Calculated properties

Task: estimate the LDA result for monoclinic Fe<sub>4</sub>Co (100) [#12] (3.5-Å-thick slab) (remark: doubtful: it includes the strain energy of another functional's geometry).
Answer: specific surface energy 3.99 J m⁻²

Q: What does GGA-PBEsol give for tungsten (111) (5.5-Å-thick slab)?
A: The specific surface energy is 3.90 J m⁻².
When W (bcc, Im-3m) is measured, the mean surface energy is 2.8 J/m².

Task: estimate the LDA result for orthorhombic ordered AlP<sub>0.6</sub>As<sub>0.4</sub> (010) [#44] (9.8-Å-thick slab) (remark: doubtful: it includes the strain energy of another functional's geometry).
Answer: specific surface energy 0.96 J m⁻²

Q: What does r²SCAN give for the (010) surface of TiGeO4 [Cmmm] (12.9 Å film) (remark: doubtful: it includes the strain energy of another functional's geometry)?
A: The specific surface energy is 1.09 J m⁻².

Task: estimate the PET-MAD-S 1.6 (machine-learned potential) result for orthorhombic Ga<sub>2</sub>S<sub>2</sub>Se (100) [#44] (5.6-Å-thick slab).
Answer: specific surface energy 0.47 J m⁻²

Q: What does r²SCAN give for trigonal TaGeSi (0001) [#153] (8.9-Å-thick slab) (remark: doubtful: it includes the strain energy of another functional's geometry)?
A: The specific surface energy is 2.17 J m⁻².

Task: estimate the GGA-PBE result for ThCr2Si2-type BaRu<sub>2</sub>As<sub>2</sub> (101) (7.9-Å-thick slab).
Answer: specific surface energy 1.21 J m⁻²

Task: estimate the LDA result for orthorhombic WTaSi<sub>4</sub> (100) [#65] (9.2-Å-thick slab) (remark: doubtful: it includes the strain energy of another functional's geometry).
Answer: specific surface energy 2.57 J m⁻²

Q: What does GGA-PBE give for orthorhombic TiW (010) [#65] (11.3-Å-thick slab) (remark: doubtful: it includes the strain energy of another functional's geometry)?
A: The specific surface energy is 2.60 J m⁻².

Task: estimate the PET-OMat-S (machine-learned potential) result for tetragonal ordered Sn<sub>0.5</sub>Ge<sub>0.5</sub>Sb (110) [#122] (11.5-Å-thick slab).
Answer: specific surface energy 0.25 J m⁻²

Task: estimate the LDA result for a (100)-oriented surface of VReSi4 [C2/m] (t_film = 15.4 Å) (remark: doubtful: it includes the strain energy of another functional's geometry).
Answer: specific surface energy 2.71 J m⁻²

Task: estimate the GGA-PBEsol result for rhombohedral ordered Ga<sub>0.75</sub>Al<sub>0.25</sub>P<sub>0.5</sub>As<sub>0.5</sub> (11-20) [#160] (3.9-Å-thick slab).
Answer: specific surface energy 0.64 J m⁻²

Q: What does LDA give for L10 NiPt (110) (3.8-Å-thick slab) (remark: doubtful: it includes the strain energy of another functional's geometry)?
A: The specific surface energy is 2.93 J m⁻².

Q: What does r²SCAN give for rhombohedral Ir<sub>4</sub>Cd (10-11) [#166] (4.7-Å-thick slab)?
A: The specific surface energy is 2.19 J m⁻².

Task: estimate the MACE-MPA-0 (machine-learned potential) result for nickel (110) (3.7-Å-thick slab).
Answer: specific surface energy 2.40 J m⁻²
Experiment gives Ni (Fm-3m) a mean surface energy of 2.28 J/m² (solid-vapor surface).

Q: What does PET-MAD-S 1.6 (machine-learned potential) give for trigonal ordered In<sub>0.5</sub>Ga<sub>0.5</sub>Sb (11-20) [#156] (6.8-Å-thick slab)?
A: The specific surface energy is 0.45 J m⁻².